Simulation summary

1. gaseous SiF(NH2)3⁺, doublet, cation of: triaminofluorosilane: ωB97X-D3(BJ) largest N-Si-N angle 112 degrees